Simulation summary

Task: estimate the DFT (PBEsol) result for orthorhombic Al₂MnWO₈ in Cmmm.
Answer: heat of formation -2.41 eV/atom

Task: estimate the r2SCAN meta-GGA result for trigonal Hf₃Zr₂TiN₆ in P3̄m1.
Answer: density of states within about 0.4 eV of the Fermi energy 0.317 states/eV per atom

Q: What does HSE12s give for a neutral Zr vacancy in Zr2NbSi2 in P4/mbm (30-atom cell)?
A: The density of states within about 0.4 eV of the Fermi energy is 0.436 states/eV per atom.

Q: What does DFT (PBEsol) give for Br substituting for Se in Hf4SnC2Se in P-6m2 (1 in 4) (remark: doubtful)?
A: The ΔE_sub is 1.24 eV.

Q: What does HSE06 hybrid DFT give for a neutral Sc vacancy in ScNi2Zn in P4/mmm (32-atom cell, from the pure elements) (remark: doubtful: it includes the strain energy of another functional's geometry)?
A: The formation energy is 3.37 eV.

Task: estimate the PET-MAD-S 1.6 (machine-learned potential) result for rhombohedral BaSrPtSi in R3m.
Answer: atomic volume 34.8 Å³ per atom

Task: estimate the r²SCAN+rVV10 result for trigonal Mg₂NiO₃ in P3̄m1.
Answer: net spin moment 0.33 Bohr magnetons per atom

Task: estimate the DFT (PBEsol) result for monoclinic Pd₃Au₈ in C2/m.
Answer: heat of formation -0.09 eV/atom